Simulation summary

[HSE06] V4Ga6Ca5O24 [#98]: formation energy = -2.51 eV per atom
[derived from HSE06, and from the study of doping limits (r²SCAN, against HSE06's band edges)] Li2MgSiTe4 [Pmn21]: span between the two doping limits = 0.70 eV
[r²SCAN] tantalum digermanide (TaGe2) [#70]: magnetic moment = 0.00 μB per atom
[HSE06] Na2Si2O5 [Pccn]: calculated band gap = 6.35 eV
[r²SCAN] AuYO2 [#194]: calculated least direct gap = 3.07 eV
[r²SCAN+rVV10] CsZr6Te2 [I4/mmm]: bulk modulus = 65 GPa
[r²SCAN] HfMnBi [P4/nmm]: bulk modulus = 85 GPa
[r²SCAN] ZrGa3 [Pm-3m]: shear modulus = 36 GPa, Young's modulus = 98 GPa